Calculated properties

Q: What does HSE06 ΔSCF give for the mean line of the regular Ge atoms inside the Si0.5Ge0.5 in a stack of HfO2/SiO2 on Si0.5Ge0.5(001) strained to Si (remark: one small model of the interface; the alloy is an ordered stand-in)?
A: The difference of the Ge 2p binding energy from that of gaseous GeH4 (the solid's counted from the valence band maximum of Si0.5Ge0.5, and the gas's from the vacuum level) is -7.75 eV.

Q: What does r2SCAN ΔSCF on HSE06 geometries give for the mean line of the regular Ge atoms inside the Si0.75Ge0.25 in a stack of HfO2/SiO2 on Si0.75Ge0.25(001) strained to Si (remark: one small model of the interface; the alloy is an ordered stand-in)?
A: The difference of the Ge 2p binding energy from that of gaseous GeH4 (the solid's counted from the valence band maximum of Si0.75Ge0.25, and the gas's from the vacuum level) is -7.84 eV.